Calculated properties

crystal  case  functional  remark  result
α-cristobalite SiO<sub>2</sub>(101) slab with 4.9 single Si–OH groups per square nanometer of surface  reaction Sn-O-H* + Sn(NMe2)4 → Sn-O-Sn(NMe2)3* + HNMe2 (next cycle's ligand exchange; following O-H* + SnCl4 → O-SnCl3* + HCl and then O-SnCl3* + H2O → O-SnCl2(OH)* + HCl and then O-SnCl2(OH)* + H2O → O-SnCl(OH)2* + HCl and then O-SnCl(OH)2* + H2O → O-Sn(OH)3* + HCl; the grafted Sn is bonded to one O and one OH of the surface), 1.63 nm² supercell  r²SCAN+rVV10  this method missed its lab check on barriers; a barrierless path may exist; the starting surface has a lower form  E(TS) − E(adsorbed reactants) 0.28 eV; relative energy of the TS (separated reactants = 0) -1.91 eV; reverse barrier from the adsorbed products 0.88 eV; effective barrier with desorption included (largest climb from any state to a later one along the reaction path) 1.42 eV
bare β-Si3N4(0001)  reaction ZrCl4 → ZrCl3* + Cl* (dissociative adsorption), 1.50 nm² supercell  RPBE//r²SCAN+rVV10  r2SCAN+rVV10 missed its lab check on barriers; a higher saddle may lie on the way; other bonds change too  E(TS) − E(adsorbed reactants) 2.05 eV; relative energy of the TS (separated reactants = 0) -1.39 eV; ΔE‡_rev 2.19 eV
hydroxylated monoclinic HfO<sub>2</sub>(-111) surface bearing 2.3 terminal OH and 2.3 bridging OH per nm²  reaction O-H* + AlMeCl2 → O-AlCl2* + CH4 (first ligand exchange), 1.31 nm² supercell  RPBE//r²SCAN+rVV10  r2SCAN+rVV10 missed its lab check on barriers; a barrierless path may exist  E(TS) − E(adsorbed reactants) 0.81 eV; relative energy of the TS (separated reactants = 0) -0.50 eV; reverse barrier from the adsorbed products 1.69 eV
H/Si(100)-(2×1) with one H at each end of every dimer  reaction Si-H* + LaCp3 → Si-La(C5H5)2* + CpH (ligand exchange on a hydrogen-ended surface), 1.18 nm² supercell  HSE06-D3(BJ)//r²SCAN+rVV10  not checked against measurements  E(TS) − E(adsorbed reactants) 1.10 eV; relative energy of the TS (separated reactants = 0) 0.16 eV; reverse barrier from the adsorbed products 0.08 eV; effective barrier with desorption included (largest climb from any state to a later one along the reaction path) 1.69 eV
LaF3(0001)  ligand transfer F* + SOCl2 → Cl* + SOFCl, which hands Cl to a top La atom (originally bonded to 9 F), 1.33 nm² cell  HSE06-D3(BJ)//r²SCAN+rVV10  r2SCAN+rVV10 missed its lab check on barriers; a lower path may exist  forward activation barrier starting from the adsorbed reactant 1.74 eV; transition-state energy vs. reactants at infinite separation 0.95 eV; reverse barrier from the adsorbed products 1.80 eV; overall activation energy with desorption included, taken as the largest climb from any state to a later one 1.74 eV
pristine GaAs(001) c(4×4)β  reaction SbH3(g) → SbH2* + H* (dissociative adsorption) at the two atoms of one dimer (bare As and bare As), middle dimer in its block, cell area 1.28 nm²  RPBE//r²SCAN+rVV10  r2SCAN+rVV10 missed its lab check on barriers  surface reaction barrier from the adsorbed reactant, E<sub>act</sub> 1.25 eV; saddle-point energy relative to the separated reactants 1.41 eV; ΔE‡_overall, largest rise from any state to a subsequent one 1.41 eV
H-Ge(110) surface with each top Ge atom singly terminated  etch step (*Ge)(*GeH)2GeH + N2O(g) → (*GeH)2GeH-O-*Ge + N2(g) (N2O inserting O into the Ge-Ge back bond), 1.36 nm² surface cell  RPBE//r²SCAN+rVV10  r2SCAN+rVV10 missed its lab check on barriers  E(TS) − E(adsorbed reactants) 2.56 eV; relative TS energy (separated reactants = 0) 2.60 eV; reverse barrier from the adsorbed products 4.53 eV; effective barrier (largest energy rise from an earlier to a later state along the pathway, including desorption) 2.60 eV
CaF2(111)  ligand transfer F* + AlCl(CH3)2 → CH3* + AlFCl(CH3), which hands CH3 to a top Ca atom (originally bonded to 7 F), 1.52 nm² cell  ωB97M-V//r²SCAN+rVV10  r2SCAN+rVV10 missed its lab check on barriers; a lower path may exist; no saddle was found; the barrier may be largely the molecule's release from another site  forward activation barrier starting from the adsorbed reactant 2.93 eV
hydroxylated (0001) slab of hexagonal La<sub>2</sub>O<sub>3</sub> bearing 10.0 OH per square nanometer of surface  reaction O-La(iPrCp)2* + H2O → O-La(iPrCp)(OH)* + iPrCpH (co-reactant's ligand exchange; following O-H* + La(iPrCp)3 → O-La(iPrCp)2* + iPrCpH; the grafted La is bonded to one O and two OH of the surface), 1.20 nm² surface cell  ωB97M-V//r²SCAN+rVV10  r2SCAN+rVV10 missed its lab check on barriers; the barrier may be largely the molecule's release from another site  surface reaction barrier from the adsorbed reactant, E<sub>act</sub> 0.97 eV; saddle-point energy relative to the separated reactants 0.22 eV; reverse barrier from the adsorbed products 0.34 eV
non-crystalline HfF<sub>4</sub>  ligand transfer F* + HCOOH → HCOO* + HF, which hands HCOO to a top Hf atom (originally bonded to 6 F), 1.39 nm² surface cell  RPBE//r²SCAN+rVV10  r2SCAN+rVV10 missed its lab check on barriers; a lower path may exist; one site of one small amorphous model  forward activation barrier starting from the adsorbed reactant 1.83 eV; transition-state energy vs. reactants at infinite separation 1.20 eV; reverse barrier from the adsorbed products 1.09 eV
clean (110)-oriented GaP surface  reaction Bi(CH3)3(g) → Bi(CH3)2* + CH3* (dissociative adsorption; Bi(CH3)2 goes to the P atom and CH3 to the Ga atom) at two bonded surface atoms (bare Ga and bare P), 1.25 nm² supercell  HSE06-D3(BJ)//r²SCAN+rVV10  r2SCAN+rVV10 missed its lab check on barriers  E(TS) − E(adsorbed reactants) 1.19 eV; relative energy of the TS (separated reactants = 0) -0.04 eV; ΔE‡_rev 1.93 eV
(110)-oriented Si with an otherwise H-saturated surface  reaction I* + H* → HI(g) (recombinative desorption) at two bonded surface atoms (Si-I and Ge-H), 1.25 nm² supercell  HSE06-D3(BJ)//r²SCAN+rVV10 with a CCSD(T) cluster correction  r2SCAN+rVV10 missed its lab check on barriers; the saddle may be that of another motion  barrier height ΔE‡ 2.67 eV; reverse barrier from the adsorbed products 0.03 eV; effective barrier with desorption included (largest climb from any state to a later one along the reaction path) 2.84 eV
otherwise H-covered diamond(111)  reaction CH3* + H* → CH4(g) (recombinative desorption) at two neighbouring top atoms (C-CH3 and C-H), 0.88 nm² supercell  RPBE//r²SCAN+rVV10  r2SCAN+rVV10 missed its lab check on barriers; a spin crossing wasn't calculated  barrier height ΔE‡ 3.30 eV
otherwise clean Ge(001)-2×1  reaction H* + H* → H2(g) (recombinative desorption) at facing atoms of two dimer rows (Ge-H and Sn-H), 2.56 nm² cell  RPBE//r²SCAN+rVV10  r2SCAN+rVV10 missed its lab check on barriers  forward reaction barrier, E<sub>a</sub>,fwd 1.27 eV; reverse barrier from the adsorbed products 1.19 eV
hydroxylated cubic bixbyite In<sub>2</sub>O<sub>3</sub>(111) with 3.4 bridging OH groups per nm²  reaction OH* + tBuOH → OtBu* + H2O (surface group's replacement), 1.78 nm² surface cell  HSE06-D3(BJ)//r²SCAN+rVV10  not checked against measurements; the barrier may be largely the molecule's release from another site; the product isn't quite the equation's  surface reaction barrier from the adsorbed reactant, E<sub>act</sub> 0.28 eV; saddle-point energy relative to the separated reactants -1.06 eV; reverse barrier from the adsorbed products 0.00 eV; overall reaction barrier, maximum energy rise from any state to a subsequent state, including product desorption 0.94 eV
InN(10-10) surface without adsorbates  reaction SiH4(g) → SiH3* + H* (dissociative adsorption; SiH3 goes to the In atom and H to the N atom) at two top atoms that face each other across a trough (bare In and bare N), 1.61 nm² surface cell  r²SCAN+rVV10  this method missed its lab check on barriers; a lower path may exist  surface reaction barrier from the adsorbed reactant, E<sub>act</sub> 0.46 eV; saddle-point energy relative to the separated reactants -0.01 eV; ΔE‡_overall, largest rise from any state to a subsequent one 0.46 eV
fivefold-coordinated site on GaF<sub>3</sub>(01-12)  ligand transfer F* + SOCl2 → Cl* + SOFCl, which hands Cl to a top Ga atom (originally bonded to 5 F), 2.01 nm² surface cell  rev-vdW-DF2//r²SCAN+rVV10  r2SCAN+rVV10 missed its lab check on barriers; the barrier may be largely the molecule's release from another site  forward activation barrier starting from the adsorbed reactant 0.79 eV; transition-state energy vs. reactants at infinite separation -0.31 eV; reverse barrier from the adsorbed products 0.12 eV
clean θ-phase TaN(0001) surface with tantalum termination  etch step CF4(g) → CF3 (on 3 Ta) + F (on 3 Ta) (CF4 breaking its C-F bond), 0.89 nm² surface cell  rev-vdW-DF2//r²SCAN+rVV10  not checked against measurements; a structure isn't fully relaxed; its electronic state is in doubt; the surface is metastable, as it has a lower form  forward activation barrier starting from the adsorbed reactant 1.00 eV; transition-state energy vs. reactants at infinite separation 0.88 eV; backward reaction barrier 3.74 eV; max_(i<j) (E<sub>j</sub> − E<sub>i</sub>) along the reaction path 1.00 eV
bare Pt(111)  reaction Si2H6 → SiH3* + SiH3* (dissociative adsorption), 1.07 nm² cell  r²SCAN+rVV10  this method missed its lab check on barriers; no saddle was found  barrier height with respect to the start of the path 0.00 eV
β-phase Ga<sub>2</sub>O<sub>3</sub>(010) surface after hydroxylation, with areal densities of 5.8 nm⁻² for terminal OH and 5.8 nm⁻² for bridging OH  reaction O-H* + Sn(OMe)4 → O-Sn(OMe)3* + MeOH (first ligand exchange), 1.37 nm² surface cell  rev-vdW-DF2//r²SCAN+rVV10  r2SCAN+rVV10 missed its lab check on barriers; a higher saddle may lie on the way; other bonds change too  surface reaction barrier from the adsorbed reactant, E<sub>act</sub> 1.30 eV
clean anatase TiO<sub>2</sub> (001) slab  etch step *TiCl3 + HCl(g) → *TiCl3-Cl + H (on 1 Cl) (HCl splitting its H-Cl bond; once the site has reacted with 3 HCl), 1.28 nm² surface cell  HSE06-D3(BJ)//r²SCAN+rVV10  not checked against measurements; a barrierless path may exist; a higher saddle may lie on the way; the saddle covers only a later part of the step; the surface is metastable, as it has a lower form  forward activation barrier starting from the adsorbed reactant 0.11 eV; transition-state energy vs. reactants at infinite separation -0.43 eV; max_(i<j) (E<sub>j</sub> − E<sub>i</sub>) along the reaction path 0.11 eV
bare InP(110)  etch step (*P)2(*PF)InF → the surface without it + InF(g) (InF leaving; once the site has reacted with 1 F2), 1.47 nm² cell  RPBE//r²SCAN+rVV10  not checked against measurements; the saddle covers only part of the step  ΔE‡ 1.88 eV; overall activation energy with desorption included, taken as the largest climb from any state to a later one 1.88 eV
monolayer MoS2, with one top S in 16 missing  etch step COF2(g) → COF (near the surface, with no covalent bond to it) + F (on 3 Mo) (COF2 breaking its C-F bond), 1.40 nm² cell  r²SCAN+rVV10  not checked against measurements  E(TS) − E(adsorbed reactants) 1.60 eV; relative TS energy (separated reactants = 0) 1.33 eV; ΔE‡_rev 0.57 eV; effective activation energy E<sub>a</sub>,eff (greatest rise from any state to any later state) 1.60 eV
fluorinated α-Al<sub>2</sub>O<sub>3</sub> (0001) surface with an F coverage of 10.2 nm⁻²  ligand transfer F* + AlH(CH3)2 → H* + AlF(CH3)2, which hands H to a top Al atom (originally bonded to 2 O and 2 F), 1.37 nm² surface cell  RPBE//r²SCAN+rVV10  r2SCAN+rVV10 missed its lab check on barriers; a higher saddle may lie on the way; a lower path may exist; the saddle may be that of another motion; the starting site has a lower form  forward activation barrier starting from the adsorbed reactant 0.29 eV; transition-state energy vs. reactants at infinite separation -0.79 eV; reverse barrier from the adsorbed products 0.37 eV; overall activation energy with desorption included, taken as the largest climb from any state to a later one 0.88 eV